Computed values

- reactant complex of the gas-phase protolysis TiCpCl3 + N2H4 → Ti(NH2NH)Cl3 + CpH, spin multiplicity 1: ωB97X-D3(BJ) entropy change from the isolated reactants at 298 K and 1 bar -190.5 J/(mol K), Hirshfeld charge of the first reactant fragment -0.21 e
- the reactant complex of the gas-phase ligand exchange Rh(Me-amd)(CO)2 + Al(CH3)3 → Rh(CH3)(CO)2 + Al(Me-amd)(CH3)2, singlet; Me-amd: N,N'-dimethylacetamidinate: ωB97X-D3(BJ) entropy change from the isolated reactants at 298 K and 1 bar -197.1 J/(mol K), Hirshfeld charge of the first reactant fragment 0.37 e
- product complex of the gas-phase reaction MoO2Br2 + Si(OH)3(Si(OH)3) → MoO2(Si(OH)3)Br + SiBr(OH)3, singlet; second reactant: a molecular model of an oxygen vacancy, which is an Si-Si bond; surface modeled: silica: ωB97X-D3(BJ) entropy change from the isolated reactants at 298 K and 1 bar -210.8 J/(mol K), d(Mo–O) of the shorter extra bond linking the two reactants 2.42 Å, bond order (Mayer) of the shorter extra molybdenum–oxygen bond joining the two reactants 0.26, d(Mo–O) of the longer extra bond linking the two reactants 2.44 Å, Mo–O Mayer bond order (longer extra bond linking the reactants) 0.25, Hirshfeld charge of the first reactant fragment -0.21 e
- reactant-complex minimum on the gas-phase potential energy surface for the oxidative addition Co(CO)3 + CH3OH → CoH(CH3O)(CO)3, doublet spin state: ωB97X-D3(BJ) entropy change from the isolated reactants at 298 K and 1 bar -135.3 J/(mol K), Hirshfeld charge of the first reactant fragment -0.21 e, α minus β electron population on the first reactant's atoms 0.98
- association complex formed by Mo(CH3)3Cl2 and Al(CH3)3 in the gas phase before they exchange ligands to yield Mo(CH3)4Cl and Al(CH3)2Cl, doublet spin state: ωB97X-D3(BJ) entropy change from the isolated reactants at 298 K and 1 bar -156.7 J/(mol K), Hirshfeld charge of the first reactant fragment 0.26 e, α minus β electron population on the first reactant's atoms 0.99
- post-reaction complex of the ligand exchange MoO2(CH3)Br + Al(CH3)3 → MoO2(CH3)2 + Al(CH3)2Br in the gas phase, spin multiplicity 1: ωB97X-D3(BJ) entropy change from the isolated reactants at 298 K and 1 bar -193.3 J/(mol K), bond length d_O–Al of the additional bond between the two reacting species 1.86 Å, Mayer bond index of the additional O–Al bond joining the two reactants 0.64, Hirshfeld charge of the first reactant fragment 0.02 e
- product complex of the gas-phase silylation Co(tmeda)Cl2 + SiH2Cl2 → Co(SiHCl2)(tmeda)Cl + HCl, quartet; tmeda: tetramethylethylenediamine: ωB97X-D3(BJ) entropy change from the isolated reactants at 298 K and 1 bar -158.9 J/(mol K), Hirshfeld charge of the first reactant fragment 0.20 e, α minus β electron population on the first reactant's atoms 2.88